DFT results

HSE06 (partly with r2SCAN force constants) + T-matrix and Boltzmann transport run on MgO, substitutional N on the O site, 1×10²⁰ cm⁻³ of defects in the -1 charge state, neglecting phonon-carrier scattering (remark: the same calculation in r2SCAN missed its lab check on dopants that give free carriers; the defect's scattering is probably a little low) finished: phononic thermal conductivity kph at 200 K = 83.9 W m⁻¹ K⁻¹, phononic thermal conductivity kph at 400 K = 37.7 W m⁻¹ K⁻¹, phononic thermal conductivity kph at 600 K = 23.6 W m⁻¹ K⁻¹
HSE06 (partly with r2SCAN force constants) + T-matrix and Boltzmann transport run on GaAs, substitutional Pt on the Ga site, 1×10²⁰ cm⁻³ of defects in the -1 charge state, neglecting phonon-carrier scattering (remark: the same calculation in r2SCAN missed its lab check on dopants that give free carriers; the defect's scattering is probably a little low; rough, as its electronic state depends on the k-points; the force constants are rough) finished: phononic thermal conductivity kph at 200 K = 25.8 W m⁻¹ K⁻¹, phononic thermal conductivity kph at 400 K = 15.9 W m⁻¹ K⁻¹, phononic thermal conductivity kph at 600 K = 11.7 W m⁻¹ K⁻¹
PBEsol (partly with r2SCAN force constants) + T-matrix and Boltzmann transport run on AlN, substitutional vanadium on the Al site, charge state 0, 2 unpaired spins, defect concentration 1e20 cm⁻³, isotropic average (remark: the same calculation in r2SCAN missed its lab check; leaves out scattering by the defect's spin or reorientation) finished: phononic thermal conductivity kph at 200 K = 259 W m⁻¹ K⁻¹, phononic thermal conductivity kph at 400 K = 128 W m⁻¹ K⁻¹, phononic thermal conductivity kph at 600 K = 86.9 W m⁻¹ K⁻¹
r2SCAN + T-matrix and Boltzmann transport run on zinc-blende AlP in F-43m, cubic, substitutional Cu on the Al site, 1×10²⁰ cm⁻³ of defects in the -2 charge state, neglecting phonon-carrier scattering (remark: this method missed its lab check on dopants that give free carriers; the defect's scattering is probably a little low) finished: phononic thermal conductivity kph at 200 K = 72.8 W m⁻¹ K⁻¹, phononic thermal conductivity kph at 400 K = 39.9 W m⁻¹ K⁻¹, phononic thermal conductivity kph at 600 K = 28.3 W m⁻¹ K⁻¹
r2SCAN + T-matrix and Boltzmann transport run on AlAs, substitutional F on the As site, 1×10²⁰ cm⁻³ neutral defects, fluorine relaxed off-site into a vacancy–interstitial-like configuration (remark: this method missed its lab check) finished: phononic thermal conductivity kph at 200 K = 40.6 W m⁻¹ K⁻¹, phononic thermal conductivity kph at 400 K = 24.9 W m⁻¹ K⁻¹, phononic thermal conductivity kph at 600 K = 18.7 W m⁻¹ K⁻¹
HSE06 (partly with r2SCAN force constants) + T-matrix and Boltzmann transport run on 4H-SiC, substitutional F on the C site, 4H structure, off-center F_C(h) with charge -1 at 1 × 10²⁰ cm⁻³, phonon scattering by carriers excluded, direction-averaged (remark: the same calculation in r2SCAN missed its lab check on dopants that give free carriers; the defect's scattering is probably a little low; from a small supercell, whose images affect the defect strongly) finished: phononic thermal conductivity kph at 200 K = 285 W m⁻¹ K⁻¹, phononic thermal conductivity kph at 400 K = 127 W m⁻¹ K⁻¹, phononic thermal conductivity kph at 600 K = 88.5 W m⁻¹ K⁻¹
PBEsol (partly with r2SCAN force constants) + T-matrix and Boltzmann transport run on Si, Cl at an interstitial site, 1×10²⁰ cm⁻³ of defects in the +1 charge state, neglecting phonon-carrier scattering (remark: the same calculation in r2SCAN missed its lab check on dopants that give free carriers; from a small supercell, whose images affect the defect strongly; rough, as an atom is too loosely held to be harmonic) finished: phononic thermal conductivity kph at 200 K = 118 W m⁻¹ K⁻¹, phononic thermal conductivity kph at 400 K = 58.9 W m⁻¹ K⁻¹, phononic thermal conductivity kph at 600 K = 40.0 W m⁻¹ K⁻¹
HSE06 (partly with r2SCAN force constants) + T-matrix and Boltzmann transport run on diamond (C), Mn on a lattice site, 1×10²⁰ cm⁻³ of defects in the -1 charge state, neglecting phonon-carrier scattering (remark: the same calculation in r2SCAN missed its lab check on dopants that give free carriers; from a small supercell, whose images affect the defect strongly) finished: phononic thermal conductivity kph at 200 K = 1170 W m⁻¹ K⁻¹, phononic thermal conductivity kph at 400 K = 556 W m⁻¹ K⁻¹, phononic thermal conductivity kph at 600 K = 471 W m⁻¹ K⁻¹
PBEsol (partly with r2SCAN force constants) + T-matrix and Boltzmann transport run on α-Al₂O₃, substitutional Se on the O site, uncharged defects at 1E20/cm3, mean over crystal directions (remark: the same calculation in r2SCAN missed its lab check) finished: phononic thermal conductivity kph at 200 K = 41.5 W m⁻¹ K⁻¹, phononic thermal conductivity kph at 400 K = 19.6 W m⁻¹ K⁻¹, phononic thermal conductivity kph at 600 K = 13.6 W m⁻¹ K⁻¹
HSE06 (partly with r2SCAN force constants) + T-matrix and Boltzmann transport run on α-Ga2O3 in R-3c, Ge on Ga's site, charge +1, no free-carrier scattering, 1e20 defects/cm³, averaged over directions (remark: the same calculation in r2SCAN missed its lab check on dopants that give free carriers; the defect's scattering is probably a little low) finished: phononic thermal conductivity kph at 200 K = 24.3 W m⁻¹ K⁻¹, phononic thermal conductivity kph at 400 K = 10.4 W m⁻¹ K⁻¹, phononic thermal conductivity kph at 600 K = 6.84 W m⁻¹ K⁻¹
PBEsol (partly with r2SCAN force constants) + T-matrix and Boltzmann transport run on cubic BAs in F-43m, cubic, substitutional Sb on the As site, charge state 0, 1×10²⁰ defects per cm³ (remark: the same calculation in r2SCAN missed its lab check) finished: phononic thermal conductivity kph at 200 K = 296 W m⁻¹ K⁻¹, phononic thermal conductivity kph at 400 K = 185 W m⁻¹ K⁻¹, phononic thermal conductivity kph at 600 K = 140 W m⁻¹ K⁻¹
HSE06 (partly with r2SCAN force constants) + T-matrix and Boltzmann transport run on Ge, O on a lattice site, 1×10²⁰ cm⁻³ defects in the -2 charge state, O displaced on relaxation into an interstitial–vacancy-like pair, without phonon–carrier scattering (remark: the same calculation in r2SCAN missed its lab check on dopants that give free carriers; rough, as its electronic state depends on the k-points; rough, as an atom is too loosely held to be harmonic; rough, as it relaxed to another structure than r2SCAN's; that move may be an artifact of one k-point) finished: phononic thermal conductivity kph at 200 K = 32.9 W m⁻¹ K⁻¹, phononic thermal conductivity kph at 400 K = 20.9 W m⁻¹ K⁻¹, phononic thermal conductivity kph at 600 K = 15.8 W m⁻¹ K⁻¹
PBEsol (partly with r2SCAN force constants) + T-matrix and Boltzmann transport run on GaN, N vacancy, charge state +1, free-carrier scattering neglected, defect concentration 1 × 10²⁰ cm⁻³, directionally averaged (remark: the same calculation in r2SCAN missed its lab check on dopants that give free carriers; the defect's scattering is probably a little low; a lower structure may have been missed; this charge state may not be the stable one) finished: phononic thermal conductivity kph at 200 K = 129 W m⁻¹ K⁻¹, phononic thermal conductivity kph at 400 K = 71.3 W m⁻¹ K⁻¹, phononic thermal conductivity kph at 600 K = 51.9 W m⁻¹ K⁻¹
r2SCAN + T-matrix and Boltzmann transport run on zinc-blende GeSi in F-43m, Au on Si's site, ordered model, charge -1, no free-carrier scattering, 1e20 defects/cm³ (remark: this method missed its lab check on dopants that give free carriers; rough, as its electronic state depends on the k-points; the real, disordered material conducts heat much less well; sensitive to a small gap between the defect's levels) finished: phononic thermal conductivity kph at 200 K = 34.4 W m⁻¹ K⁻¹, phononic thermal conductivity kph at 400 K = 22.4 W m⁻¹ K⁻¹, phononic thermal conductivity kph at 600 K = 17.7 W m⁻¹ K⁻¹
PBEsol (partly with r2SCAN force constants) + T-matrix and Boltzmann transport run on c-BN, Ni at an interstitial site, charge state 0, 1×10²⁰ defects per cm³ (remark: the same calculation in r2SCAN missed its lab check; rough, as a distortion around the defect is nearly unstable) finished: phononic thermal conductivity kph at 200 K = 225 W m⁻¹ K⁻¹, phononic thermal conductivity kph at 400 K = 205 W m⁻¹ K⁻¹, phononic thermal conductivity kph at 600 K = 194 W m⁻¹ K⁻¹
HSE06 (partly with r2SCAN force constants) + T-matrix and Boltzmann transport run on ZnInGaO₄ in R3m, rhombohedral, substitutional Sb on the Ga site, ordered approximant, 1e20 defects/cc, each with charge +2, excl. free-carrier scattering, directional avg. (remark: the same calculation in r2SCAN missed its lab check on dopants that give free carriers; the defect's scattering is probably a little low; the real, disordered material conducts heat much less well) finished: phononic thermal conductivity kph at 200 K = 37.2 W m⁻¹ K⁻¹, phononic thermal conductivity kph at 400 K = 16.2 W m⁻¹ K⁻¹, phononic thermal conductivity kph at 600 K = 10.4 W m⁻¹ K⁻¹
r2SCAN + T-matrix and Boltzmann transport run on monoclinic ZrO₂, substitutional Sb on the Zr site, charge state +1, free-carrier scattering neglected, defect concentration 1 × 10²⁰ cm⁻³, directionally averaged (remark: this method missed its lab check on dopants that give free carriers; the defect's scattering is probably a little low; the host's anharmonic force constants fit less well than usual) finished: phononic thermal conductivity kph at 200 K = 12.8 W m⁻¹ K⁻¹, phononic thermal conductivity kph at 400 K = 6.94 W m⁻¹ K⁻¹, phononic thermal conductivity kph at 600 K = 4.99 W m⁻¹ K⁻¹
HSE06 (partly with r2SCAN force constants) + T-matrix and Boltzmann transport run on beta-Si₃N₄, substitutional In on the Si site, charge state -1, free-carrier scattering neglected, defect concentration 1 × 10²⁰ cm⁻³, directionally averaged (remark: the same calculation in r2SCAN missed its lab check on dopants that give free carriers; the defect's scattering is probably a little low; may not be converged in the phonon mesh; this method makes the pure crystal's conductivity far too high) finished: phononic thermal conductivity kph at 200 K = 83.3 W m⁻¹ K⁻¹, phononic thermal conductivity kph at 400 K = 52.4 W m⁻¹ K⁻¹, phononic thermal conductivity kph at 600 K = 39.5 W m⁻¹ K⁻¹
r2SCAN + T-matrix and Boltzmann transport run on cubic BP, substitutional Mo on the B site, 1×10²⁰ cm⁻³ of defects in the -1 charge state, neglecting phonon-carrier scattering (remark: this method missed its lab check on dopants that give free carriers) finished: phononic thermal conductivity kph at 200 K = 202 W m⁻¹ K⁻¹, phononic thermal conductivity kph at 400 K = 107 W m⁻¹ K⁻¹, phononic thermal conductivity kph at 600 K = 78.4 W m⁻¹ K⁻¹
PBEsol (partly with r2SCAN force constants) + T-matrix and Boltzmann transport run on GaP, substitutional Mo on the Ga site, charge state +1, 2 unpaired electrons, free-carrier scattering neglected, defect concentration 1 × 10²⁰ cm⁻³ (remark: the same calculation in r2SCAN missed its lab check on dopants that give free carriers; the defect's scattering is probably a little low; leaves out scattering by the defect's spin or reorientation; from a small supercell, whose images affect the defect strongly) finished: phononic thermal conductivity kph at 200 K = 78.3 W m⁻¹ K⁻¹, phononic thermal conductivity kph at 400 K = 41.4 W m⁻¹ K⁻¹, phononic thermal conductivity kph at 600 K = 27.9 W m⁻¹ K⁻¹
r2SCAN + T-matrix and Boltzmann transport run on AlSb, substitutional C on the Sb site, 1×10²⁰ cm⁻³ of defects in the -1 charge state, neglecting phonon-carrier scattering (remark: this method missed its lab check on dopants that give free carriers; the defect's scattering is probably a little low) finished: phononic thermal conductivity kph at 200 K = 33.6 W m⁻¹ K⁻¹, phononic thermal conductivity kph at 400 K = 19.7 W m⁻¹ K⁻¹, phononic thermal conductivity kph at 600 K = 14.2 W m⁻¹ K⁻¹
r2SCAN + T-matrix and Boltzmann transport run on zinc-blende InP in F-43m, Be on In's site, charge -1, no free-carrier scattering, 1e20 defects/cm³ (remark: this method missed its lab check on dopants that give free carriers; the defect's scattering is probably a little low) finished: phononic thermal conductivity kph at 200 K = 41.5 W m⁻¹ K⁻¹, phononic thermal conductivity kph at 400 K = 23.6 W m⁻¹ K⁻¹, phononic thermal conductivity kph at 600 K = 16.0 W m⁻¹ K⁻¹